First-principles data

At the LDA level, SnPb (space group R-3m) shows a formation enthalpy of 0.0 eV per atom. At the SevenNet-0 (machine-learned potential) level, CoFe2Mn (space group C2/m) (remark: doubtful: it relaxed to a cell whose proportions differ from the given one's by over 8%) shows a formation enthalpy of 0.0 eV per atom. At the SevenNet-l3i5 (machine-learned potential) level, tantalum mononitride (TaN) (space group P63/mmc) shows a formation enthalpy of -1.0 eV per atom. In experiments on TaN (phase not stated), the formation enthalpy is -58.2 kcal/mol (298 K). According to GGA-PBE, In6As2PSb3 (space group P31m) has a formation enthalpy of -0.1 eV per atom. According to GGA-PBE, GaBAsSb (space group P3m1) has a formation enthalpy of 0.2 eV per atom. At the PBE+U level, MnK2Se2O7 (space group P-421m) shows a formation enthalpy of -1.6 eV per atom. According to PBE+U, Pt2GdSi2 (space group P4/nmm) has a formation enthalpy of -1.1 eV per atom. At the GGA-PBE level, MnPBr (space group Pca21) (spins ferromagnetic) shows a formation enthalpy of -0.1 eV per atom. At the GGA-PBEsol level, Al3N2Sb (space group P3m1) shows a formation enthalpy of -0.8 eV per atom. According to rSCAN, Ba2Si3C (space group R32) (remark: doubtful: it includes the strain energy of another functional's geometry) has a formation enthalpy of 0.0 eV per atom. At the PBE+U level, TbErFe2O6 (space group P1) shows a formation enthalpy of -2.9 eV per atom. At the LAK level, ordered In0.75Ga0.25As0.5P0.5 (space group P-4m2) (remark: doubtful: it includes the strain energy of another functional's geometry) shows a formation enthalpy of -0.4 eV per atom. At the GGA-PBEsol level, Pb2ZrTiO6 (space group Cm) shows a formation enthalpy of -2.4 eV per atom. According to rev-vdW-DF2, ScB3N4 (space group P-6m2) has a formation enthalpy of 0.1 eV per atom. At the PET-OMat-S (machine-learned potential) level, Mg2Sb2Te5 (space group P-3m1) (remark: doubtful: it includes the strain energy of another functional's geometry) shows a formation enthalpy of -0.4 eV per atom. At the GGA-PBEsol level, Ni4ZrCe (space group F-43m) shows a formation enthalpy of -0.3 eV per atom.